r2SCAN meta-GGA run on SrGa2As2O7 [R32] finished: average volume per atom = 16.2 Å3/atom
r2SCAN+rVV10 run on NaGeH(OH) [R-3m] finished: average volume per atom = 13.7 Å3/atom
r2SCAN+rVV10 run on strontium hydride iodide [Pnma] finished: calculated density = 4.45 g/cm3, cohesive energy per atom = 3.25 eV atom⁻¹; vs experiment: SrHI (PbClF type, P4/nmm): density = 4.43 g/cm³ (298 K)
r2SCAN meta-GGA run on Ti2Cu2SiP [P4mm] finished: formation enthalpy = -0.70 eV atom⁻¹
r2SCAN+rVV10 run on SrRuH8 [P2_1/m] finished: calculated density = 3.69 g/cm3, formation energy with respect to competing phases = 7 meV atom⁻¹, cohesive energy per atom = 3.04 eV atom⁻¹
r2SCAN meta-GGA run on ZrO(SO4) [C2/c] (remark: without LO-TO splitting) finished: highest phonon wavenumber at q = 0 (without LO–TO splitting) = 1202 1/cm
r2SCAN meta-GGA run on Ba5Nd6O5(BO3)6 [R3m] (remark: 4f moments left out) finished: total magnetic moment per atom = 0.00 μB/atom
r2SCAN+rVV10 run on Li3Cu4S4 [P2/m] finished: calculated density = 4.12 g/cm3, formation energy with respect to competing phases = 28 meV atom⁻¹, cohesive energy per atom = 3.81 eV atom⁻¹, density of states at the Fermi level = 0.33 per eV per atom
r2SCAN+rVV10 run on Mg2HfTiO6 [R3] finished: calculated density = 5.77 g/cm3, formation energy with respect to competing phases = 45 meV atom⁻¹, cohesive energy per atom = 6.60 eV atom⁻¹
r2SCAN+rVV10 run on BiSbO3 [F-43m] finished: calculated density = 7.29 g/cm3, formation energy with respect to competing phases = 72 meV atom⁻¹, cohesive energy per atom = 4.14 eV atom⁻¹
r2SCAN meta-GGA run on Mg3Ag12Cd3Al2 [R3] finished: total magnetic moment per atom = 0.00 μB/atom
r2SCAN meta-GGA run on Nb4TcTe4 [I4/m] finished: average volume per atom = 23.1 Å3/atom
r2SCAN+rVV10 run on Mn2TiS6 [P-3m1] finished: formation enthalpy = -1.04 eV atom⁻¹
r2SCAN meta-GGA run on Sr2AlHO3 [I4mm] finished: maximum thickness-extensional electromechanical coupling k_t² = 16.0 %, piezoelectric charge coefficient d_33 along the direction of its maximum = 13.4 pC/N, maximum longitudinal piezoelectric stress coefficient = 1.52 C m⁻², largest thin-film transverse piezoelectric coefficient e31,f = 0.70 C m⁻², largest g_33 over all crystal orientations = 124.1 mV m/N, maximum energy harvesting figure of merit e31,f²/ε = 4.8 GPa
r2SCAN meta-GGA run on lithium magnesium borate [P2_13] finished: calculated density = 2.43 g/cm3, cohesive energy per atom = 5.64 eV atom⁻¹
r2SCAN+rVV10, from the optical spectrum run on Na2Ta3O6 [P-62m] finished: Drude plasma frequency = 2.32 eV